{"compound": "the Σ5 (001) twist grain boundary in diamond-cubic Si", "method": "GGA-PBEsol", "remark": "from thin grains and few k-points, so it can be tenths of an eV off", "EHO − E_VBM(bulk) [eV]": -0.20, "lowest empty level relative to the bottom of the bulk conduction band [eV]": 0.11}
{"compound": "reaction [Cu(NH₃)(H₂O)₄]²⁺ ⇌ [Cu(NH₃)(OH)(H₂O)₃]⁺ + H⁺ in aqueous solution", "method": "ωB97M-V/SMD//B3LYP-D4 with no outer waters and a literature proton hydration energy", "remark": "this method missed its lab check; the method's mean absolute error on like measurements is 4.1 log units", "negative base-10 logarithm of the acid dissociation constant at 25 °C": 3.9, "standard Gibbs free energy change for the reaction at 25 °C [kJ/mol]": 22.5}